Task: estimate the G0W0 from r2SCAN (with r2SCAN's spin-orbit coupling added) result for In3AsSe3 [#6].
Answer: calculated lowest direct energy gap at the G0W0 level including spin–orbit interaction 1.30 eV and calculated offset of the smallest direct gap above the band gap in G0W0 with SOC 0.00 eV

Q: What does DFT-r2SCAN give for BaSrRh4As4 [Cmmm]?
A: The formation enthalpy is -0.91 eV/atom.

Task: estimate the DFT-r2SCAN result for Tl4RhRu3O14 [#51].
Answer: formation enthalpy -1.02 eV/atom

Q: What does RPBE give for the (11-20) surface of LaMgNTe [R3m] (remark: relaxed again to a volume 10% larger than its try's)?
A: The adsorption energy of atomic hydrogen at the GGA-RPBE level is 0.29 eV.